Within DFT-PBE, Ta3Nb3C4N2 (Pm) is found to have a formation enthalpy of -0.5 eV per atom. The (100) face of hafnium dioxide (P42/nmc) (t_film = 3.6 Å) was studied in HSE06@PBE, where its calculated bandgap energy equals 5.7 eV. Measurements on HfO2 (phase not stated) find a band gap of 6.0 eV (gate oxide). Al2Ga4PN5 (P1) was studied in DFT-PBEsol (remark: doubtful), where its directionally averaged hole effective mass (harmonic mean) equals 0.768 m_e. Neutral antisite nitrogen on the carbon sublattice in TaNbCN (P3m1) (36-atom cell, chemical potentials of the pure elements) was studied in DFT-PBEsol, where its formation enthalpy equals -2.3 eV. Pb3S2Se (P-3m1) was studied in PET-OMat-S (machine-learned potential), where its formation enthalpy equals -0.6 eV per atom. Within rev-vdW-DF2, neutral antisite niobium on the tungsten sublattice (site 2 of 2) in Nb2W2Se5Te3 (P3m1) (supercell size: 36 atoms) (remark: doubtful) is found to have an electronic density of states near the Fermi level (within about 0.4 eV) of 0.534 states/eV per atom. A neutral hafnium vacancy in rocksalt hafnium(III) nitride (Fm-3m) (54-atom host supercell, Hf-rich regime) was studied in r2SCAN+rVV10 (remark: doubtful: it includes the strain energy of another functional's geometry), where its formation enthalpy equals 1.7 eV. A neutral tellurium vacancy in Ge2STe (Cm) (supercell size: 36 atoms) was studied in DFT-PBE, where its average outward displacement of the defect's nearest neighbors equals -0.479 Å and its largest host-atom relaxation distance equals 0.934 Å. Within PET-MAD-S 1.6 (machine-learned potential), PbSiGe2 (R3m) is found to have a VRH shear modulus G of 28.05 GPa, a modulus of elasticity (Hill average) of 71.92 GPa, an elastic stiffness coefficient c11 of 92.50 GPa, an elastic stiffness coefficient c12 of 35.67 GPa, an elastic stiffness coefficient c13 of 32.74 GPa and an elastic stiffness coefficient c33 of 108.7 GPa. Within DFT-PBE, the (010) face of CoNiCuSn (P21/m) (t_film = 8.6 Å) is found to have a mean NN distance of 2.518 Å, a slab thickness between the outermost nuclei of 6.899 Å and a minimum nearest-neighbour distance of 2.339 Å. Within DFT-PBEsol, Ti2Al2CN (Imm2) is found to have an electronic density of states near the Fermi level (within about 0.2 eV) of 0.473 states/eV per atom. A slab model of the (11-20) surface of ScInN2 (ca. 7 Å thick, outermost scandium exchanged for gallium) was studied in DFT-PBEsol, where its mean NN distance equals 1.970 Å, its separation of the outermost nuclei along the surface normal equals 5.309 Å and its first-neighbor distance from a substitutional site to the film's host atoms equals 1.848 Å. A neutral rubidium vacancy (next to 4 F and 2 H) in Rb3KH2F2 (I4/mmm) (32-atom cell, chemical potentials of the pure elements) was studied in revPBE+D3(BJ) (remark: doubtful: it includes the strain energy of another functional's geometry), where its formation enthalpy equals 3.8 eV. Within DFT-PBEsol, the (11-20) face of w-boron nitride (P63mc) (t_film = 6.4 Å) is found to have a mean NN distance of 1.491 Å, a slab thickness between the outermost nuclei of 5.010 Å and a minimum nearest-neighbour distance of 1.414 Å. In2GaAlAs2P2 (Pmm2) was studied in PET-OMat-S (machine-learned potential), where its VRH shear modulus G equals 33.88 GPa, its modulus of elasticity (Hill average) equals 85.77 GPa, its enthalpy of mixing ΔH_mix from the Pmm2 end members In2GaAlAs4 and In2GaAlP4 equals 7.586 meV per atom, its ν (Hill average) equals 0.266, its empirical-model Hv equals 5.115 GPa and its polycrystalline longitudinal sound velocity equals 4.870 km s⁻¹. The (001) face of diiron arsenide (P4/nmm) (t_film = 5.8 Å) was studied in DFT-PBEsol, where its electronic density of states near the Fermi level (within about 0.2 eV) equals 0.732 states/eV per atom, its spin polarization ratio near the Fermi energy equals -20.51 % and its largest on-site spin moment equals 2.379 Bohr magnetons. Within DFT-PBE, zirconium orthogermanate (F222) (ε_biaxial = +1.5%, strain plane (110) in the ordered-cell basis) is found to have a calculated maximum bandgap in the neighbourhood of the Fermi energy of 3.104 eV and a calculated occupied-unoccupied gap of 3.104 eV. Within DFT-PBE, Sb2SeTe2 (P21/m) is found to have a mean Se–neighbor distance (3 nearest neighbors) of 2.831 Å. The (001) face of rocksalt magnesium telluride (t_film = 11.9 Å) was studied in DFT (LDA) (remark: doubtful: it includes the strain energy of another functional's geometry), where its surface energy σ equals 0.4 J/m². Within rev-vdW-DF2, a neutral tellurium vacancy (next to 3 Nb) in MoNbTe4 (P-6m2) (24-atom cell, chemical potentials of the pure elements) is found to have a formation enthalpy of 2.1 eV. The (110) surface of TiSiGe (F222) (8.4 Å film) was studied in DFT-PBEsol, where its vacuum work function equals 4.1 eV. The (001) face of Pt3Au (C2/c) (t_film = 6.9 Å) was studied in DFT-PBE, where its vacuum work function equals 5.8 eV. Within DFT-PBE, the (11-20) surface of TiNbCN (R3m) (6.1 Å film) is found to have a vacuum work function of 3.5 eV. Within DFT-PBE, a slab model of the (11-20) surface of GaAlN2 (ca. 8 Å thick, outermost gallium exchanged for scandium) is found to have a CBM depth below vacuum of 2.1 eV.